First-principles data

SnSb$_{2}$Te$_{4}$ (R-3m, #166), Ir replacing Sb, substitution level 1/8
functional: rVV10
substitution energy E$_{sub}$: 0.72 eV

W$_{2}$Ir$_{5}$Pt (Amm2, #38), Rh replacing Ir (site 2 of 3), substitution level 1/20
functional: SevenNet-l3i5 (machine-learned potential)
substitution energy E$_{sub}$: -0.04 eV